optPBE-vdW gives a neutral Al-on-Zr antisite in Hf2ZrAl (space group P4/mmm) (32-atom cell) a DOS within ~0.4 eV of E<sub>F</sub> of 0.837 states/eV per atom. PET-MAD-S 1.6 (machine-learned potential) predicts that Mo<sub>3</sub>Si<sub>4</sub>WZr<sub>4</sub> (space group No. 12) has a formation energy from the elements of -0.66 eV atom⁻¹. DFT (PBEsol) gives Ga<sub>7</sub>N<sub>3</sub>Sb<sub>4</sub> (space group No. 146) a DOS within ~0.4 eV of E<sub>F</sub> of 0.186 states/eV per atom. HISS+SOC gives a (010)-oriented surface of cadmium telluride (space group No. 61) (4.6 Å slab) a theoretical energy gap of 3.06 eV. Experimentally, bulk CdTe (F-43m) has a band gap of 1.45 eV (bulk).